DFT results

Task: estimate the r2SCAN+rVV10 result for GeSiSbS glass (atomic ratio Ge:Si:Sb:S = 20:10:40:30) (remark: a learned potential made the glass).
Answer: density (d) 4.445 g/cm3, elastic modulus (E) 30.0 GPa, mean coordination number ⟨r⟩ 3.04, mean bond length ⟨d⟩ 2.544 Å and formation energy E_f -0.140 eV atom⁻¹

Task: estimate the r2SCAN with HSE06's shift result for GaSbTeSe glass (atomic ratio Ga:Sb:Te:Se = 10:30:10:50) (remark: a learned potential made the glass).
Answer: refractive index n at λ = 1550 nm 3.255

Task: estimate the r2SCAN with HSE06's shift result for tantalum aluminum lanthanum oxide glass (Al/(Ta+Al+La) = 0.36, La/(Ta+Al+La) = 0.13) (remark: a learned potential made the glass).
Answer: calculated E_Tauc 4.91 eV and refractive index n at λ = 633 nm 1.984

Task: estimate the r2SCAN with HSE06's shift result for Ge–As–Te–S glass (30 at.% Ge, 20 at.% As, 37 at.% Te and 13 at.% S) (remark: a learned potential made the glass).
Answer: refractive index n at λ = 1550 nm 3.968

Task: estimate the r²SCAN result for amorphous Al50Si50 oxynitride with 41% N (remark: a learned potential made the glass).
Answer: zero-frequency dielectric constant 7.87

Task: estimate the r2SCAN with HSE06's shift result for As–P–Se glass (5 at.% As, 15 at.% P and 80 at.% Se) (remark: a learned potential made the glass; this method failed a lab check: Tauc gap, between like materials).
Answer: calculated E_Tauc 1.48 eV

Q: What does r2SCAN+rVV10 give for C:H glass (5 at.% H, mass density 3.017 g cm⁻³) (remark: a learned potential made the glass)?
A: The elastic modulus (E) is 672 GPa, the mean coordination number ⟨r⟩ is 3.67, the mean bond length ⟨d⟩ is 1.522 Å, the formation energy E_f is 0.568 eV atom⁻¹ and the scalar pressure is 6.8 GPa.

Task: estimate the r2SCAN with HSE06's shift result for SiON glass (42 at.% Si, 5.8 at.% O and 52.2 at.% N) (remark: a learned potential made the glass).
Answer: calculated E_Tauc 4.56 eV and refractive index n at λ = 633 nm 1.993

Q: What does r²SCAN give for amorphous Si oxide (remark: a learned potential made the glass)?
A: The zero-frequency dielectric constant is 3.70.

Task: estimate the r2SCAN with HSE06's shift result for Si–S glass (37 at.% Si and 63 at.% S) (remark: a learned potential made the glass; this method failed a lab check: Tauc gap, between like materials).
Answer: calculated E_Tauc 3.18 eV

Q: What does r2SCAN+rVV10 give for amorphous Si74Ca14Mg7Al5 oxynitride with 74% N (remark: a learned potential made the glass)?
A: The density (d) is 2.998 g/cm3, the elastic modulus (E) is 191 GPa, the average coordination number of the cations is 4.40, the mean bond length ⟨d⟩ is 1.915 Å and the formation energy E_f is -1.65 eV atom⁻¹.

Task: estimate the r²SCAN result for glassy Ni–Fe–Co–B (28 at.% Ni, 27 at.% Fe, 23 at.% Co and 22 at.% B) (remark: a learned potential made the glass).
Answer: density (d) 7.943 g/cm3, mean coordination number ⟨r⟩ 12.1, mean bond length ⟨d⟩ 2.412 Å and formation energy E_f -0.0244 eV atom⁻¹